DFT results

Mn2AlC2 (space group Cmmm), on the lattice of Mn2AlB2; DFT (LDA); net spin moment: 0.52 μB/atom
TiPtAl2 (space group Pmc21); DFT-PBEsol; mean atomic volume: 15.1 A^3/atom
NiVTe4 (space group P21/m), uniaxial [010] strain of -1.2%; DFT-PBEsol; length of lattice vector a: 6.159 Å; lattice parameter b: 3.540 Å; c-axis lattice parameter: 13.09 Å; mass per unit volume: 7.235 g/cc; average nearest-neighbour interatomic distance: 2.565 Å; shortest Te–neighbor distance in the first coordination shell: 2.537 Å
La3Si2 (space group P4/mbm), pressure: 3 GPa; optB86b-vdW; density of states within about 0.2 eV of the Fermi energy: 1.084 states/eV per atom
GaB5P3As3 (space group P3m1); DFT-PBEsol; θ_D^el: 619.6 K
beta-Bi2Pd; DFT (LDA); density of states within about 0.2 eV of the Fermi energy: 0.444 states/eV per atom
vanadium(IV) selenide, 2D form; DFT-PBE; IP: 5.48 eV
SnPtSe4, 2D form, at the lattice parameters of SnPtS4; DFT (LDA); IP: 5.27 eV